Crystal	Space group	Case	Theory	Result
LaRuIrGa2	I-4m2	-	DFT (PBEsol)	average DOS within approximately ±0.2 eV of the Fermi level 0.436 states/eV per atom
Ti3Ge2	P4/mbm	-	DFT (r2SCAN)	average DOS within approximately ±0.2 eV of the Fermi level 0.773 states/eV per atom
TaSn2	I4/mcm	(101) facet, t_film = 10.8 Å	DFT (PBEsol)	average DOS within approximately ±0.2 eV of the Fermi level 0.604 states/eV per atom
HfZrBi	I4mm	(110) facet, t_film = 13.2 Å	DFT (r2SCAN)	average DOS within approximately ±0.2 eV of the Fermi level 0.991 states/eV per atom
YPdAs2	P4/nmm	-	DFT (PBEsol)	average DOS within approximately ±0.2 eV of the Fermi level 0.729 states/eV per atom; G_Hill 43.05 GPa; Young's modulus (Voigt–Reuss–Hill average) 112.5 GPa; elastic stiffness constant C11 151.1 GPa; elastic stiffness constant C12 70.05 GPa; elastic stiffness constant C13 71.53 GPa
SrCaAg	C2/m	-	hybrid DFT (HSE06)	average DOS within approximately ±0.2 eV of the Fermi level 0.619 states/eV per atom
CoCu6	R-3m	(10-11) facet, t_film = 10.8 Å	BEEF-vdW	average DOS within approximately ±0.2 eV of the Fermi level 0.478 states/eV per atom; spin polarisation near the Fermi level -37.06 %; maximum site-projected spin moment 1.686 μ_B
ScZrGe	P4/nmm	(001) surface, 15.0 Å film	GAM	average DOS within approximately ±0.2 eV of the Fermi level 0.761 states/eV per atom